First-principles data

Sr2ZrTiO6 (P4/mmm), 67% unlike-species pairs, P4/mmm ordering by DFT (PBEsol) => energy relative to the Fm-3m ordering 15.28 meV atom⁻¹
wurtzite indium mononitride (P63mc), under +2.25% shear between [11-20] and [0001] by r2SCAN+D3(BJ) => strain energy per atom 1.232 meV atom⁻¹, σ_shear 1.134 GPa
W2MoO9 (Cmmm), biaxially strained by -0.75% in the (001) plane by DFT (r2SCAN) => strain energy per atom 2.834 meV atom⁻¹, avg. in-plane stress (+ = tension) -3.690 GPa
BaGeSi3O9 (P-6c2) by rigid-ion Morse (force field) => atomic volume 13.4 Å³ per atom
Mg2ZnO3 (P-3m1), -1.6% strain applied along the [0001] axis by DFT (r2SCAN) => static εr 13.0
ordered Ge0.9375Si0.0625 (Pm), pressure: 2 GPa by DFT (PBEsol) => length of lattice vector a 6.857 Å, unit-cell edge length b 3.971 Å, unit-cell edge length c 13.01 Å, density 5.240 g/cc, average nearest-neighbor distance 2.424 Å, shortest Si–neighbor distance in the first coordination shell 2.395 Å
BaPd2PAs (P4mm), under +4.5% shear between [001] and [100] by WC => computed electronic band gap 0.00 eV
ReO3-type tungstia, +1.5% strain applied along the [111] axis by PBE0@PBE => computed electronic band gap 2.76 eV [observed: unstrained WO3 (γ, monoclinic I): band gap 2.6 eV (298 K)]
GaTe (gallium monotelluride), two-dimensional structure by DFT (LDA) => computed electronic band gap 1.34 eV
Li5AgCl6 (P-3m1), -4.5% strain applied along the [1-100] axis by DFT (PBEsol) => strain energy per atom 5.632 meV atom⁻¹, longitudinal stress in uniaxial tension (+) or compression (−) -2.375 GPa
TbLaTe6, two-dimensional structure, in-plane εxx = εyy = +0.8% by DFT (PBEsol) => computed electronic band gap 0.00 eV
Ni3GeO4 (Cm) by r2SCAN+rVV10 => magnetic moment 0.48 μB/atom
GaS (gallium monosulfide), two-dimensional structure, in-plane εxx = εyy = +4.8% by HSEsol => computed smallest direct gap 2.255 eV
In5AlAs6 (P3m1), on the lattice of In5AlP6 by HSE06+D3(BJ) => computed electronic band gap 1.13 eV
ScNbPSe2 (R3m) by PBE+D3(BJ) => atomic volume 19.8 Å³ per atom
BiNbSe4 (P2/m) by PBE+D3(BJ) => shortest Nb–neighbor distance in the first coordination shell 2.576 Å, maximum first-shell Nb–neighbour separation r_max 2.631 Å